Calculated properties

With r2SCAN, we obtain for the Mg-Ag-Ga-Al compound Mg₂AgGaAl (space group P2₁/m) a maximum ρλ over the transport axes of 24.1 ×10⁻¹⁶ Ω m².